Calculated properties

Co$_2$CrMo$_4$V$_5$ (C2/m)
functional: r²SCAN
electronic DOS in a window of about ±0.4 eV centered on the Fermi energy: 1.256 states/eV per atom
G$_H$: 78.14 GPa
modulus of elasticity (Hill average): 211.8 GPa
ν (Hill average): 0.355
polycrystalline P-wave velocity: 6.437 km s⁻¹
S-wave velocity of the polycrystalline material: 3.050 km s⁻¹

Hf$_3$O$_8$W (Immm)
functional: GGA-PBEsol
electronic DOS in a window of about ±0.4 eV centered on the Fermi energy: 0.494 states/eV per atom

Ag$_3$Au$_2$Mg$_2$Pd$_5$ (Cm), P = 5 GPa
functional: optB88-vdW
electronic DOS in a window of about ±0.4 eV centered on the Fermi energy: 0.351 states/eV per atom

W3VS6Se2 (P3m1)
functional: r²SCAN
electronic DOS in a window of about ±0.4 eV centered on the Fermi energy: 0.105 states/eV per atom
spin polarization near the Fermi level: -33.88 %
maximum spin magnetic moment on a single atom: 0.950 μ_B

Ta2MoAl8Ni (P3m1)
functional: SOGGA
electronic DOS in a window of about ±0.4 eV centered on the Fermi energy: 0.328 states/eV per atom

Bi$_3$O$_2$Pb$_7$ (I4/mmm)
functional: r²SCAN
remark: doubtful
electronic DOS in a window of about ±0.4 eV centered on the Fermi energy: 0.314 states/eV per atom

CoZr4N5 (I4/m), spins alternating (110) planes
functional: HISS
electronic DOS in a window of about ±0.4 eV centered on the Fermi energy: 0.187 states/eV per atom
maximum spin magnetic moment on a single atom: 2.042 μ_B

AlO$_4$VZn (Imma), spin-restricted
functional: GGA-PBEsol
remark: doubtful: it relaxed to a cell whose proportions differ from the given one's by over 8%
electronic DOS in a window of about ±0.4 eV centered on the Fermi energy: 0.594 states/eV per atom
energy relative to the ferromagnetically initialized configuration: 425.1 meV per V atom